Simulation summary

surface reaction C₂H₄* + O* ⟶ CH₂CH* + OH* on the Ni(111) slab / rev-vdW-DF2 / C-H distance in the transition state (breaking bond): 1.44 Å / H-O distance in the transition state (forming bond): 1.26 Å / magnitude of the transition state's imaginary frequency (rigid slab): 1580 cm-1 / net Bader charge on the adsorbate in the transition state: -0.99 e / zero-point correction to the forward barrier: -0.15 eV
the gas-phase dissociative electron attachment e⁻ + PH → P⁻ + H / PBE0-D3(BJ)//ωB97X-D3(BJ) (remark: not checked against measurements) / thermochemical threshold energy at 0 K: 2.29 eV
Cl⁺ fragment ion production via e⁻ + ReCl₃ → ReCl₂ + Cl⁺ + 2e⁻ in the gas phase / ωB97M-V//ωB97X-D3(BJ) (remark: not checked against measurements) / thermochemical threshold energy at 0 K: 16.31 eV
*Mo(CO)₄ → *Mo(CO)₃ + *CO on the Si-terminated (110) facet of Mo₃Si / harmonic transition-state theory on optB88-vdW//rev-vdW-DF2 (remark: the same calculation in rev-vdW-DF2 missed its lab check on barriers; no saddle, as the path falls straight to the products) / log10 of the forward rate constant in s⁻¹ (200 °C): 8.1 / log10 of the forward rate constant in s⁻¹ (300 °C): 8.8 / log10 of the forward rate constant in s⁻¹ (400 °C): 9.3 / log10 of the backward rate constant in s⁻¹ (300 °C, per site at unit coverages): 2.1
solid ZrF₄ (C2/c), etch reaction ZrF4(s) + NH3(g) → ZrF3(NH2)(g) + HF(g) / RPBE//r2SCAN+rVV10 (remark: only r2SCAN+rVV10 has a lab check's verdict) / overall reaction energy per atom removed: 1.63 eV
an extra Al atom in amorphous LaAlO3, mean over cells' lowest sites / DD-PBE0 on r2SCAN geometries (remark: not checked against measurements; a learned potential made the glass; a charge between them is left out, as it didn't stay on the guest) / transition level above valence band (+3/+1): 4.89 eV
the reaction Ni(CO)* → Ni* + CO* on Si-terminated NiSi2(111) / r2SCAN+rVV10//rev-vdW-DF2 (remark: the same calculation in rev-vdW-DF2 missed its lab check; no saddle was found on the path) / energy of the proposed path's top above the adsorbed reactant: 1.49 eV
the reaction cyclo[C(CHCH)CHCHCHCH]* + O* → cyclo[C(CHC)CHCHCHCH]* + OH* on Ir(111) / rev-vdW-DF2 (remark: this method missed its lab check) / activation barrier from the separately adsorbed reactants: 1.39 eV